Simulation summary

| formula | symmetry | system | functional | remark | result |
|---|---|---|---|---|---|
| zircon-type ScPO4 | - | at 600 kelvin | DFT (r2SCAN) | - | lattice contribution to the thermal conductivity along a within one grain of size 100 nm 5.7 W m-1 K-1; intragranular κ_lat along the b axis (grain size 100 nm) 5.7 W m-1 K-1; lattice contribution to the thermal conductivity along c within one grain of size 100 nm 9.2 W m-1 K-1 |
| HgC4N2H4Cl2 | C2/m, monoclinic | - | r2SCAN+rVV10 | - | lattice vibrational free energy at 50 K 169 meV atom⁻¹; lattice vibrational free energy at 100 K 166 meV atom⁻¹; lattice vibrational free energy at 200 K 155 meV atom⁻¹; lattice vibrational free energy at 298 K 140 meV atom⁻¹; lattice vibrational free energy at 600 K 67 meV atom⁻¹; lattice vibrational free energy at 1000 K -70 meV atom⁻¹ |
| Ag1 Pb1 Pr1 | P63mc, hexagonal | - | hybrid DFT (HSE06) | - | intrinsic Seebeck coefficient at 300 K -16 μV/K; intrinsic Seebeck coefficient at 600 K -25 μV/K; intrinsic Seebeck coefficient at 900 K -28 μV/K |
| Ge1 K1 Nd1 S4 | P21, monoclinic | - | r2SCAN and r2SCAN+rVV10 | signs depend on the cell's orientation | linear electro-optic coefficient r22 -3.11 pm/V; linear electro-optic coefficient r32 1.29 pm/V; linear electro-optic coefficient r12 0.96 pm/V; linear electro-optic coefficient r52 -0.79 pm/V; linear electro-optic coefficient r43 0.56 pm/V; linear electro-optic coefficient r61 0.38 pm/V |
| ordered ZnTe0.5S0.5 | P-4m2, tetragonal | - | DFT (r2SCAN) | without LO-TO splitting | highest optical phonon frequency at Γ 263 cm⁻¹ |
| Ag2 Ba1 S4 Zr1 | I222, orthorhombic | - | r2SCAN and r2SCAN+rVV10 | - | index of refraction for a-polarized light 2.589; refractive index for light polarized along the b axis 2.562; refractive index for light polarized along the c axis 2.509 |
| Li2 N2 Zr1 | P-3m1, trigonal | - | DFT (r2SCAN) | - | first moment of the normalized lithium partial phonon density of states 464 cm⁻¹; first moment of the normalized zirconium partial phonon density of states 202 cm⁻¹; first moment of the normalized nitrogen partial phonon density of states 475 cm⁻¹ |
| Ba1 Bi2 O6 | P-31m, trigonal | p-type transport | HSE06 + spin-orbit coupling | - | Seebeck coefficient (1e+18 cm⁻³ doping, 600 K) 865 μV/K; Seebeck coefficient (1e+19 cm⁻³ doping, 600 K) 666 μV/K; Seebeck coefficient (1e+20 cm⁻³ doping, 600 K) 468 μV/K; Seebeck coefficient (1e+21 cm⁻³ doping, 600 K) 272 μV/K |